wurtzite GaN (P63mc), vacancy of Ga next to a vacancy of N, charge +1, spin 1/2, about C1 symmetry, nucleus: Ga with 4 N at 1.93 to 1.95 Å, 1.93 Å from the atom with the most spin
functional: DFT-HSE06
remark: the isotropic part lacks core polarization
Fermi contact term for ⁶⁹Ga: -99.2 MHz
axial hyperfine coupling constant b of ⁶⁹Ga (with A∥ = a + 2b): 3.95 MHz